We ran HSE06 hybrid DFT on B at an interstitial site in 4H-SiC (4H polytype, charge +2, spin 1/2, about C3v symmetry, nucleus: C with 4 Si at 1.87 to 1.90 Å, 4.49 Å from the atom with the most spin, mean of 3 alike) and found that its isotropic HFCC for ¹³C is 10.4 MHz, its dipolar ¹³C hyperfine coupling constant T (A∥ = a_iso + 2T) is 1.01 MHz, its N↑ − N↓ in the atom's Voronoi cell is 0.011 electrons, its integrated s spin density inside the atomic PAW sphere is 0.002 electrons and its site-projected net spin of p character (PAW sphere) is 0.005 electrons.
We ran HSE06 hybrid DFT on substitutional Mg in cubic diamond (C) (charge 0, spin 1, about C3v symmetry, nucleus: C with 4 C at 1.49 to 1.56 Å, 1.49 Å from the atom with the most spin, mean of 6 alike) and found that its isotropic HFCC for ¹³C is -7.26 MHz, its dipolar ¹³C hyperfine coupling constant T (A∥ = a_iso + 2T) is 1.17 MHz, its N↑ − N↓ in the atom's Voronoi cell is 0.007 electrons, its integrated s spin density inside the atomic PAW sphere is -0.002 electrons and its site-projected net spin of p character (PAW sphere) is -0.001 electrons.